Calculated properties

- ScPtGa2 (space group Cmcm): r2SCAN crystal density 9.35 g/cm3, E_coh 4.80 eV atom⁻¹, DOS(EF) 0.35 per eV per atom
- RbInS2 (space group I-42d): r2SCAN crystal density 3.60 g/cm3
- NaLuHg2F6 (space group Cmcm): r2SCAN crystal density 7.55 g/cm3, formation energy with respect to competing phases 42 meV atom⁻¹, E_coh 4.03 eV atom⁻¹
- rhombohedral CsGeCl3 (space group R3m): rev-vdW-DF2 crystal density 3.34 g/cm3, formation energy with respect to competing phases -24 meV atom⁻¹; vs experiment: CsGeCl3 (hexagonal): density = 3.15 g/cm³ (298 K)
- CmBO3 (space group Pnma): r²SCAN+rVV10 crystal density 8.87 g/cm3, formation energy with respect to competing phases -48 meV atom⁻¹, E_coh 7.03 eV atom⁻¹
- PbHfO3 (space group P4mm): r²SCAN+rVV10 crystal density 10.18 g/cm3, formation energy with respect to competing phases 24 meV atom⁻¹, E_coh 6.47 eV atom⁻¹
- SrCO3 (space group R32): PBE crystal density 3.29 g/cm3, formation energy with respect to competing phases 32 meV atom⁻¹, E_coh 6.03 eV atom⁻¹; vs experiment: SrCO3 (strontianite, Pnma): density = 3.8 g/cm³ (specific gravity)
- TlICl4 (space group C2/c): r2SCAN crystal density 3.82 g/cm3, formation energy with respect to competing phases 19 meV atom⁻¹, E_coh 2.06 eV atom⁻¹
- LaPtAl (space group P21/c): r2SCAN crystal density 8.78 g/cm3, E_coh 5.43 eV atom⁻¹, DOS(EF) 0.621 per eV per atom
- Ca3InN3 (space group P63/m): r2SCAN crystal density 3.82 g/cm3, E_coh 4.02 eV atom⁻¹
- Hf2SnS6 (space group P-3m1): r²SCAN+rVV10 crystal density 5.45 g/cm3, formation energy with respect to competing phases 0 meV atom⁻¹, E_coh 5.30 eV atom⁻¹
- K2Ni4GeP3 (space group Pm): r²SCAN+rVV10 crystal density 4.17 g/cm3, E_coh 4.12 eV atom⁻¹, DOS(EF) 0.278 per eV per atom
- Na2Ni2O4I (space group P-1): r2SCAN crystal density 4.42 g/cm3, formation energy with respect to competing phases 45 meV atom⁻¹, E_coh 3.94 eV atom⁻¹, DOS(EF) 0.12 per eV per atom
- CaNiAl3Si (space group Cmcm): PBE crystal density 3.35 g/cm3, formation energy with respect to competing phases 57 meV atom⁻¹, E_coh 3.98 eV atom⁻¹, DOS(EF) 0.25 per eV per atom
- LuCuSe2 (space group P3m1): r2SCAN crystal density 7.41 g/cm3, formation energy with respect to competing phases 17 meV atom⁻¹, E_coh 4.67 eV atom⁻¹; vs experiment: LuCuSe2 (trigonal, P-3): density = 7.35 g/cm³ (X-ray)
- LuHf2TaO8 (space group P2): r2SCAN crystal density 9.44 g/cm3, E_coh 7.61 eV atom⁻¹
- BiU2N2 (space group I4/mmm): r2SCAN crystal density 12.12 g/cm3, formation energy with respect to competing phases -126 meV atom⁻¹, E_coh 5.97 eV atom⁻¹, DOS(EF) 0.58 per eV per atom
- RbNbO3 (space group P4mm): r²SCAN+U crystal density 4.64 g/cm3, formation energy with respect to competing phases 19 meV atom⁻¹
- Ba2BeH6 (space group C2): r2SCAN crystal density 3.26 g/cm3, E_coh 2.94 eV atom⁻¹
- LaHg3 (space group P63/mmc): r2SCAN crystal density 11.85 g/cm3, formation energy with respect to competing phases -23 meV atom⁻¹, E_coh 1.84 eV atom⁻¹, DOS(EF) 0.65 per eV per atom; vs experiment: density = 12.3 g/cm³ (Ni3Sn type, hexagonal, X-ray density, calculated from measured cell)
- Na4CuF5 (space group R-3m): PBEsol crystal density 3.18 g/cm3
- TlBSe2S (space group Cc): optB86b-vdW crystal density 5.87 g/cm3, formation energy with respect to competing phases -6 meV atom⁻¹
- Ba2ScPaO6 (space group Fm-3m): PBE crystal density 6.73 g/cm3, formation energy with respect to competing phases -44 meV atom⁻¹, E_coh 6.71 eV atom⁻¹
- Ba3Mn2Ni4P6 (space group I4/mmm): r2SCAN crystal density 5.40 g/cm3, formation energy with respect to competing phases 6 meV atom⁻¹, E_coh 4.37 eV atom⁻¹, DOS(EF) 0.48 per eV per atom